Compound	Symmetry	Method	Remark	Energy per atom referenced to the Pbcn structure [meV atom⁻¹]
cubic titanium(IV) oxide	Fm-3m, #225	DFT (PBE)	doubtful: it includes the strain energy of another functional's geometry	271.4